Simulation summary

## non-crystalline MgAl2O4, reaction Al-O + H2O → Al-OH + H-O of one molecule with one Al-O bond, representative scissile bond of 1.78 Å, attacked Al center 4-fold coordinated by O, departing O 3-fold by Al, angled 112° and 117° from that bond
r2SCAN+rVV10 results
remark: a learned potential made the glass
computed Γ-point band gap of the cell before the molecule is introduced: 3.99 eV
computed Γ-point band gap of the supercell in the pre-reaction complex: 3.96 eV

## interstitial H in a-InGaZnO4 at a reduced density of 4.75 g/cm³, -1 charge state, H–In bond length 1.73 Å, shortest H···O distance 3.16 Å
DFT (r2SCAN) results
remark: a learned potential made the glass; this method's wavenumbers just missed their lab check
maximum harmonic vibrational wavenumber of H: 1770 cm-1
Bader charge of H: -0.35 e

## In-Ga-O in the amorphous phase (In:Ga at. ratio 1:5), Ga atom (bonded to 4 O at 1.80 to 1.87 Å), defect-free, melt-quenched sample 2
r2SCAN with semicore states results
remark: such values missed their lab check; a learned potential made the glass
C_Q(⁷¹Ga): 19.2 MHz

## polar orthorhombic HfO2 (Pca21), P substitutional on Hf
hybrid DFT (HSE06) results
remark: the host's gap may be too narrow; this method missed its lab check
(1+/1-) charge transition level above the VBM: 3.34 eV
(1+/1-) charge transition level below the CBM: 2.74 eV

## CH3CH(CH2)CH3 ligand loss from Al(CH3CH(CH2)CH3)(Me-amd)* to give Al(Me-amd)* and CH3CH(CH2)CH3* on the Al/Ir termination of IrAl(110), Me-amd: N,N'-dimethylacetamidinate
r2SCAN+rVV10//rev-vdW-DF2 results
remark: this method puts whole depositions too far uphill
ΔrE for separately adsorbed species: -0.20 eV

## polar orthorhombic (Pca21) Hf0.5Zr0.5O2 with Ga on 3.12% of the cation sites and Ta on 3.12% of the cation sites, stress-free, one quasi-random Hf15Zr15GaTaO64 cell, single domain, axis 1 the long one and 3 along the polarization as counted from fluorite
DFT (r2SCAN) results
remark: not checked against measurements
elastic tensor component C11: 337 GPa
elastic tensor component C22: 392 GPa
elastic tensor component C33: 392 GPa
elastic tensor component C23: 127 GPa
elastic tensor component C13: 96 GPa
elastic tensor component C12: 126 GPa

## amorphous In-Ga-Zn oxide (In:Ga:Zn = 5:1:6), O atom (bonded to 2 In and 2 Zn; 2.70 Å from the defect) at an O vacancy holding one H (charge +1; as H on metal; the missing O was bonded to 2 In and 2 Zn; nearest metals Zn at 1.9 Å, In at 2.0 Å, In at 2.2 Å, Zn at 2.4 Å and Zn at 3.0 Å)
DFT (r2SCAN) results
remark: such values missed their lab check; a learned potential made the glass; the sign means little, as η is near 1
C_Q(¹⁷O): 1.84 MHz
asymmetry parameter η of the electric field gradient tensor: 0.93

## formation of [Zn(C2H7NO)2(H2O)2]²⁺ from [Zn(C2H7NO)(H2O)4]²⁺ and C2H7NO with release of 2 H2O in aqueous solution, ligand, in any protonation state: ethanolamine
ωB97M-V/SMD//B3LYP-D4 with 12 explicit outer waters plus a DLPNO-CCSD(T) correction found without them results
remark: the same calculation in ωB97M-V/SMD missed its lab check; the method's mean absolute error on like measurements is 2.3 log units
log K for binding at 25 °C: 3.8

## antiperovskite Y3InC, r2SCAN-optimized geometry
HSE06 + Boltzmann transport with a constant mean free path results
remark: the same calculation in r2SCAN missed its lab check; its Fermi surface is small, so slight doping could change this greatly
ordinary low-field Hall coefficient RH at 295 K (negative for electrons): -201 ×10⁻¹⁰ m³/C

## gas-phase reaction HfCpCl3 + Si(OSiH3)3 → HfCpCl2 + SiCl(OSiH3)3, second reactant: a molecular model of an E′ centre, which is a threefold Si with an unpaired electron; surface modeled: silica
ωB97M-V//ωB97X-D3(BJ) results
Eckart transmission coefficient for the highest-energy transition state at 100 °C: 1
Eckart transmission coefficient for the highest-energy transition state at 200 °C: 1
Eckart transmission coefficient for the highest-energy transition state at 300 °C: 1
Eckart transmission coefficient for the highest-energy transition state at 400 °C: 1

## the gas-phase dissociation Si(nPr)Cl → SiCl + nPr
CCSD(T)//ωB97X-D3(BJ) results
remark: not checked against measurements
D_0: 2.98 eV

## reaction Ru(PhEt)(chd)* → Ru(cyclo[C(CHCH3)CHCHCHCHCH])(chd)* + H* on Ru(0001) precovered with 7.5 NH per nm², 1.59 nm² cell, PhEt: ethylbenzene, chd: 1,3-cyclohexadiene
harmonic transition-state theory on RPBE//rev-vdW-DF2 results
remark: may be too fast, as any rise to the separated fragments isn't counted; the reactant is unbound in this method, so this means little
log10 of the rate constant of the forward reaction in s⁻¹ at 200 °C: -8.5
log10 of the rate constant of the forward reaction in s⁻¹ at 300 °C: -4.8
log10 of the rate constant of the forward reaction in s⁻¹ at 400 °C: -2.2